First-principles data

According to HSE06 hybrid DFT, tetragonal hafnium vanadium nitride HfVN (space group P4/nmm, No. 129) has a computed band gap of 0.00 eV.